At the r²SCAN level, MgMn4S6 (P-1) shows a states at the Fermi level per eV per atom of its element (Mn 3d) of 0.12 and a states at the Fermi level per eV per atom of its element (S 3p) of 0.12.